First-principles data

With HSE06, we obtain for Na substituting for Mo in free-standing monolayer 2H-MoS₂ (remark: a lower bound, as the guest's own compounds aren't counted; not checked against measurements) a neutral defect formation energy (Mo-rich, Na from bcc Na) of 6.41 eV and a neutral defect formation energy (S-rich, Na from bcc Na) of 3.48 eV. With r²SCAN+rVV10, we obtain for Al substituting for W in free-standing monolayer 2H-WS₂ (remark: not checked against measurements) a neutral formation energy relative to fcc Al and bcc W of 3.00 eV.